DFT results

Ge replacing P in Cd2Si2PAs3 (space group C2, No. 5) (1 in every 4 substituted) was studied in CAM-B3LYP, where its calculated HOMO-LUMO gap equals 2.849 eV, its total magnetic moment per cell equals 1 μ_B and its largest on-site spin moment equals 0.247 μ_B.

Within DFT-PBEsol, P replacing O in ilmenite-type nickel(II) titanate (1 in every 24 substituted) (remark: not the ground state) is found to have a calculated HOMO-LUMO gap of 0.000 eV.

Within DFT-PBEsol, Sb replacing Hf (next to 6 S) in a sheet of Hf2TiS5Se (16.7% Sb-doped) is found to have a calculated HOMO-LUMO gap of 0.000 eV.

Within vdW-DF-cx, In6SnP4As2Sb (space group C2, No. 5) (near configuration) is found to have a calculated HOMO-LUMO gap of 0.000 eV.

Te replacing S (next to 4 Cd) in CdHgSSe (space group P3m1, No. 156) (1 in every 9 substituted) was studied in r2SCAN+rVV10, where its calculated HOMO-LUMO gap equals 0.048 eV.

Within DFT-HSE06, a neutral P vacancy (next to 1 Ga and 3 In) in In3GaP3As (space group Amm2, No. 38) (periodic cell with 32 atoms) is found to have a calculated HOMO-LUMO gap of 0.000 eV.

Within optB88-vdW, a neutral Se vacancy (site 3 of 4) in Pb5Sn2Se7 (space group Immm) (28-atom cell) is found to have a calculated HOMO-LUMO gap of 0.000 eV.

Within DFT-r2SCAN, neutral interstitial Sn in Pb3SnS4 (space group R-3m, No. 166) (periodic cell with 32 atoms) is found to have a calculated HOMO-LUMO gap of 0.000 eV.

Within HLE17, Br replacing F in PdZnF4 (space group I-4, No. 82) (1 in every 16 substituted) is found to have a calculated HOMO-LUMO gap of 1.673 eV.

Within TPSS, H2NiC2N4 (space group Pnnm, No. 58) is found to have a calculated HOMO-LUMO gap of 1.334 eV.

Within DFT-HSE06, Cd replacing Ta (3-fold site) in Ba5Ta4O15 (space group P-3m1, No. 164) (1 in every 4 substituted) is found to have a calculated HOMO-LUMO gap of 2.088 eV, a total magnetic moment per cell of 3 μ_B and a largest on-site spin moment of 0.852 μ_B.

Ga substituting for Si (next to 4 Si) in GeSi2 (space group P63/mmc) (1 in 24) was studied in GFN1-xTB (tight binding), where its calculated HOMO-LUMO gap equals 0.000 eV.

Si replacing Al (site 6 of 6) in GaAl6P2As5 (space group R3m, No. 160) (1 in every 18 substituted) was studied in DFT-HSE06, where its calculated HOMO-LUMO gap equals 0.000 eV.

Ga replacing Cd in Na2YbCdSb2 (space group Pmc21, No. 26) (1 in every 4 substituted) was studied in N12 (remark: 4f levels left out), where its calculated HOMO-LUMO gap equals 0.000 eV.

Neutral interstitial In in In7AlAs5Sb3 (space group Pm, No. 6) (periodic cell with 32 atoms) was studied in DFT-HSE06, where its calculated HOMO-LUMO gap equals 0.000 eV.

I replacing Te (next to 4 Ge and 2 Sn) in Sn3Ge3Se4Te2 (space group Cm, No. 8) (1 in every 6 substituted) was studied in DFT-PBEsol, where its calculated HOMO-LUMO gap equals 0.000 eV.